DFT results

Li6AuSn (R-3m, #166); r²SCAN+rVV10; elongation of the Wulff polyhedron 1.03; flatness of the Wulff construction 1; weighted surface energy γ̄ (Wulff shape) 0.675 J/m^2; E_f of a 5 nm nanoparticle -0.302 eV per atom; sphericity Ψ of the equilibrium particle shape 0.93
Zr5OsIr2 (Amm2, #38); r2SCAN; elongation of the Wulff polyhedron 1; flatness of the Wulff construction 1.17; weighted surface energy γ̄ (Wulff shape) 1.869 J/m^2; E_f of a 5 nm nanoparticle -0.401 eV per atom; sphericity Ψ of the equilibrium particle shape 0.97
Sc2BiSe (R-3m); r2SCAN; elongation of the Wulff polyhedron 1.02; flatness of the Wulff construction 1; area fraction of the dominant facet family in the Wulff shape 100 %; weighted surface energy γ̄ (Wulff shape) 0.45 J/m^2; E_f of a 5 nm nanoparticle -1.192 eV per atom; sphericity Ψ of the equilibrium particle shape 0.81
La4P3S (Cmmm, #65); r²SCAN+rVV10; elongation of the Wulff polyhedron 1.01; flatness of the Wulff construction 1.001; weighted surface energy γ̄ (Wulff shape) 0.83 J/m^2; E_f of a 5 nm nanoparticle -1.823 eV per atom; sphericity Ψ of the equilibrium particle shape 0.81
Rb3Cu8Se6 (C2/m, #12); r²SCAN+rVV10; elongation of the Wulff polyhedron 1; flatness of the Wulff construction 1.238; area fraction of the dominant facet family in the Wulff shape 22 %; weighted surface energy γ̄ (Wulff shape) 0.44 J/m^2; E_f of a 5 nm nanoparticle -0.481 eV per atom; sphericity Ψ of the equilibrium particle shape 0.92
Sc6GeTe5 (C2/m, #12); r2SCAN; elongation of the Wulff polyhedron 1.01; flatness of the Wulff construction 1.009; area fraction of the dominant facet family in the Wulff shape 63 %; weighted surface energy γ̄ (Wulff shape) 0.48 J/m^2; E_f of a 5 nm nanoparticle -1.181 eV per atom; sphericity Ψ of the equilibrium particle shape 0.81
Zr3Te (I-4, #82); r²SCAN+rVV10; elongation of the Wulff polyhedron 1; flatness of the Wulff construction 1.106; area fraction of the dominant facet family in the Wulff shape 27 %; weighted surface energy γ̄ (Wulff shape) 1.58 J/m^2; E_f of a 5 nm nanoparticle -0.323 eV per atom; sphericity Ψ of the equilibrium particle shape 0.97
Gd2AgSi3 (Imm2, #44); r²SCAN+rVV10; elongation of the Wulff polyhedron 1.03; flatness of the Wulff construction 1.15; weighted surface energy γ̄ (Wulff shape) 1.343 J/m^2; E_f of a 5 nm nanoparticle -0.449 eV per atom; sphericity Ψ of the equilibrium particle shape 0.95
Fe3Co7 (C2/m, #12); r2SCAN; elongation of the Wulff polyhedron 1; flatness of the Wulff construction 1; weighted surface energy γ̄ (Wulff shape) 2.581 J/m^2; E_f of a 5 nm nanoparticle 0.114 eV per atom; sphericity Ψ of the equilibrium particle shape 0.94
pseudowollastonite-type barium metagermanate; r2SCAN; elongation of the Wulff polyhedron 1.44; flatness of the Wulff construction 1.08; area fraction of the dominant facet family in the Wulff shape 25 %; weighted surface energy γ̄ (Wulff shape) 0.624 J/m^2; E_f of a 5 nm nanoparticle -2.406 eV per atom; sphericity Ψ of the equilibrium particle shape 0.90
Sc20O19 (I4/m, #87); r2SCAN; elongation of the Wulff polyhedron 1.04; flatness of the Wulff construction 1; area fraction of the dominant facet family in the Wulff shape 29 %; weighted surface energy γ̄ (Wulff shape) 1.187 J/m^2; E_f of a 5 nm nanoparticle -2.940 eV per atom; sphericity Ψ of the equilibrium particle shape 0.94
Zr2ZnN (Cmcm, #63); r2SCAN; elongation of the Wulff polyhedron 1.05; flatness of the Wulff construction 1.08; area fraction of the dominant facet family in the Wulff shape 33.3 %; weighted surface energy γ̄ (Wulff shape) 1.77 J/m^2; E_f of a 5 nm nanoparticle -0.926 eV per atom; sphericity Ψ of the equilibrium particle shape 0.92
mitrofanovite Pt3Te4; r²SCAN+rVV10; elongation of the Wulff polyhedron 1; flatness of the Wulff construction 2.82; area fraction of the dominant facet family in the Wulff shape 51 %; weighted surface energy γ̄ (Wulff shape) 0.61 J/m^2; E_f of a 5 nm nanoparticle -0.269 eV per atom; sphericity Ψ of the equilibrium particle shape 0.78
alpha-ditantalum carbide; r2SCAN; elongation of the Wulff polyhedron 1.01; flatness of the Wulff construction 1; area fraction of the dominant facet family in the Wulff shape 74.6 %; weighted surface energy γ̄ (Wulff shape) 2.85 J/m^2; E_f of a 5 nm nanoparticle -0.363 eV per atom; sphericity Ψ of the equilibrium particle shape 0.88
Li4Ba3Sn8 (C2/m, #12); r²SCAN+rVV10; elongation of the Wulff polyhedron 1.03; flatness of the Wulff construction 1.233; area fraction of the dominant facet family in the Wulff shape 27 %; weighted surface energy γ̄ (Wulff shape) 0.64 J/m^2; E_f of a 5 nm nanoparticle -0.469 eV per atom; sphericity Ψ of the equilibrium particle shape 0.92
Zr8O2N (P-3m1); r²SCAN+rVV10; elongation of the Wulff polyhedron 1; flatness of the Wulff construction 1.03; area fraction of the dominant facet family in the Wulff shape 36.8 %; weighted surface energy γ̄ (Wulff shape) 1.77 J/m^2; E_f of a 5 nm nanoparticle -1.158 eV per atom; sphericity Ψ of the equilibrium particle shape 0.94
V3N2 (R-3c, #167); r²SCAN+rVV10; elongation of the Wulff polyhedron 1.12; flatness of the Wulff construction 1; weighted surface energy γ̄ (Wulff shape) 2.66 J/m^2; E_f of a 5 nm nanoparticle -1.008 eV per atom; sphericity Ψ of the equilibrium particle shape 0.95
chalcopyrite CuInSe2 (I-42d); r²SCAN+rVV10; elongation of the Wulff polyhedron 1.18; flatness of the Wulff construction 1; area fraction of the dominant facet family in the Wulff shape 42 %; weighted surface energy γ̄ (Wulff shape) 0.57 J/m^2; E_f of a 5 nm nanoparticle -0.425 eV per atom; sphericity Ψ of the equilibrium particle shape 0.93
Sc2InSn3 (I41/amd, #141); r2SCAN; elongation of the Wulff polyhedron 1; flatness of the Wulff construction 1.2; area fraction of the dominant facet family in the Wulff shape 27 %; weighted surface energy γ̄ (Wulff shape) 0.87 J/m^2; E_f of a 5 nm nanoparticle -0.327 eV per atom; sphericity Ψ of the equilibrium particle shape 0.95
Sc3SiSe2 (C2/c, #15); r2SCAN; elongation of the Wulff polyhedron 1.02; flatness of the Wulff construction 1; weighted surface energy γ̄ (Wulff shape) 0.67 J/m^2; E_f of a 5 nm nanoparticle -1.417 eV per atom; sphericity Ψ of the equilibrium particle shape 0.81
perovskite cerium(III) vanadium(III) oxide (Pnma, #62); r2SCAN; elongation of the Wulff polyhedron 1.03; flatness of the Wulff construction 1.03; weighted surface energy γ̄ (Wulff shape) 1.371 J/m^2; E_f of a 5 nm nanoparticle -3.117 eV per atom; sphericity Ψ of the equilibrium particle shape 0.93
YPt2B (P6222); r2SCAN; elongation of the Wulff polyhedron 1.11; flatness of the Wulff construction 1; weighted surface energy γ̄ (Wulff shape) 1.82 J/m^2; E_f of a 5 nm nanoparticle -0.872 eV per atom; sphericity Ψ of the equilibrium particle shape 0.98
Ti5N2 (C2/c); r2SCAN; elongation of the Wulff polyhedron 1.08; flatness of the Wulff construction 1.03; area fraction of the dominant facet family in the Wulff shape 23.5 %; weighted surface energy γ̄ (Wulff shape) 2.35 J/m^2; E_f of a 5 nm nanoparticle -0.976 eV per atom; sphericity Ψ of the equilibrium particle shape 0.95
Sm3Ga4 (Immm, #71); r2SCAN; elongation of the Wulff polyhedron 1; flatness of the Wulff construction 1.457; weighted surface energy γ̄ (Wulff shape) 1.00 J/m^2; E_f of a 5 nm nanoparticle -0.562 eV per atom; sphericity Ψ of the equilibrium particle shape 0.89
MgC2 (magnesium dicarbide) (P42/mnm, #136); r²SCAN+rVV10; elongation of the Wulff polyhedron 1; flatness of the Wulff construction 1.58; area fraction of the dominant facet family in the Wulff shape 49 %; weighted surface energy γ̄ (Wulff shape) 0.754 J/m^2; E_f of a 5 nm nanoparticle 0.398 eV per atom; sphericity Ψ of the equilibrium particle shape 0.84
B1 scandium monoantimonide; r²SCAN+rVV10; elongation of the Wulff polyhedron 1; flatness of the Wulff construction 1; area fraction of the dominant facet family in the Wulff shape 100 %; weighted surface energy γ̄ (Wulff shape) 0.751 J/m^2; E_f of a 5 nm nanoparticle -0.955 eV per atom; sphericity Ψ of the equilibrium particle shape 0.81
KZr2Te6 (Amm2); r²SCAN+rVV10; elongation of the Wulff polyhedron 2.02; flatness of the Wulff construction 1.173; area fraction of the dominant facet family in the Wulff shape 52 %; weighted surface energy γ̄ (Wulff shape) 0.38 J/m^2; E_f of a 5 nm nanoparticle -0.864 eV per atom; sphericity Ψ of the equilibrium particle shape 0.86
LaHfSbO6 (P312, #149); r2SCAN; elongation of the Wulff polyhedron 1; flatness of the Wulff construction 1.13; weighted surface energy γ̄ (Wulff shape) 1.09 J/m^2; E_f of a 5 nm nanoparticle -2.832 eV per atom; sphericity Ψ of the equilibrium particle shape 0.91
cubic Laves phase ThIr2; r2SCAN (remark: with most of the surface rearranged); elongation of the Wulff polyhedron 1; flatness of the Wulff construction 1; weighted surface energy γ̄ (Wulff shape) 1.76 J/m^2; E_f of a 5 nm nanoparticle -0.611 eV per atom; sphericity Ψ of the equilibrium particle shape 0.98
MnFeGa (Pnma, #62); r2SCAN; elongation of the Wulff polyhedron 1.11; flatness of the Wulff construction 1.05; area fraction of the dominant facet family in the Wulff shape 22 %; weighted surface energy γ̄ (Wulff shape) 1.76 J/m^2; E_f of a 5 nm nanoparticle 0.020 eV per atom; sphericity Ψ of the equilibrium particle shape 0.96
NaCH2ON5·2H2O (C2/c); r2SCAN (remark: with most of the surface rearranged); elongation of the Wulff polyhedron 1.59; flatness of the Wulff construction 1.03; area fraction of the dominant facet family in the Wulff shape 45 %; weighted surface energy γ̄ (Wulff shape) 0.20 J/m^2; E_f of a 5 nm nanoparticle -0.486 eV per atom; sphericity Ψ of the equilibrium particle shape 0.849
Ta3Cd2N (P4132); r2SCAN; elongation of the Wulff polyhedron 1; flatness of the Wulff construction 1; area fraction of the dominant facet family in the Wulff shape 47 %; weighted surface energy γ̄ (Wulff shape) 1.99 J/m^2; E_f of a 5 nm nanoparticle -0.084 eV per atom; sphericity Ψ of the equilibrium particle shape 0.97